Calculated properties

[r2SCAN+U] CuAuCrO5 [P-1, no. 2]: largest atomic moment = 0.53 μB, magnetisation = 0.00 T, lead of parallel spins over the best other order = -2 meV per magnetic atom
[r2SCAN+U] Mg5CoFe12O24 [Imm2]: largest atomic moment = 4.03 μB, magnetisation = 0.00 T, lead of parallel spins over the best other order = -23 meV per magnetic atom
[r²SCAN] Th2Mn3Ni7 [P-62m, no. 189]: largest atomic moment = 3.45 μB, magnetisation = 0.00 T, size of the spin polarisation at Fermi level = 0.00 %, lead of parallel spins over the best other order = -103 meV per magnetic atom
[r²SCAN] ordered Mn2Co4SiAs0.5P0.5 [P4/mmm, no. 123]: largest atomic moment = 3.29 μB, magnetisation = 1.45 T, size of the spin polarisation at Fermi level = 100 %, lead of parallel spins over the best other order = 100 meV per magnetic atom
[r²SCAN] BaTi5GaN2 [I4mm, no. 107] (remark: the magnetic order is undecided): largest atomic moment = 0.51 μB, magnetisation = 0.01 T, size of the spin polarisation at Fermi level = 1 %, lead of parallel spins over the best other order = -3 meV per magnetic atom
[r2SCAN+U] NiIrO4 [Cmmm, no. 65]: largest atomic moment = 1.60 μB, magnetisation = 0.00 T, size of the spin polarisation at Fermi level = 0.00 %, lead of parallel spins over the best other order = -11.2 meV per magnetic atom
[r²SCAN] Ti4Ta3Mn [Im-3m]: largest atomic moment = 3.63 μB, magnetisation = 0.00 T, size of the spin polarisation at Fermi level = 0.00 %, lead of parallel spins over the best other order = -17 meV per magnetic atom
[r²SCAN] W2MnB4 [Immm, no. 71]: largest atomic moment = 3.31 μB, magnetisation = 0.00 T, size of the spin polarisation at Fermi level = 0.00 %, lead of parallel spins over the best other order = -107 meV per magnetic atom
[HSE] NaLaTc2O6 [Pmn21]: largest atomic moment = 1.60 μB, magnetisation = 0.00 T, lead of parallel spins over the best other order = -248 meV per magnetic atom
[r²SCAN] FeVO3 [C2/m, no. 12]: largest atomic moment = 3.53 μB, magnetisation = 0.69 T, lead of parallel spins over the best other order = -52 meV per magnetic atom; vs measured: FeVO3 (phase not stated): saturation moment per atom 0.03 μB (4.2 K, at 11 kG, weak net moment, vibrating coil magnetometer)
[r2SCAN+U+rVV10] V2WO7 [P-1, no. 2]: largest atomic moment = 0.94 μB, magnetisation = 0.22 T, lead of parallel spins over the best other order = 1 meV per magnetic atom
[HSE] Li8Mn3Ge4O15 [Cm] (remark: the magnetic order is undecided): largest atomic moment = 3.92 μB, magnetisation = 0.17 T, lead of parallel spins over the best other order = -167 meV per magnetic atom